First-principles data

1. In2STe2 (I41md): HSE volume 41.3 Å³/atom
2. Nb4B2SnS (P-6m2): DFT-LDA volume 14.7 Å³/atom
3. GeSi5 (P3m1): GGA-PBEsol volume 20.4 Å³/atom
4. Pb6GeSn5 (P3m1): r²SCAN volume 37.4 Å³/atom